| Formula | Symmetry | System | Method | Result |
|---|---|---|---|---|
| Nowotny–Juza lithium zinc arsenide | - | - | DFT-PBE | bulk modulus 54 GPa |
| SnSi2 | No. 156 | point defect V_Sn× (site 2 of 2), 24-atom cell, Sn-rich | PET-MAD-S 1.6 (machine-learned potential) | formation energy 1.82 eV |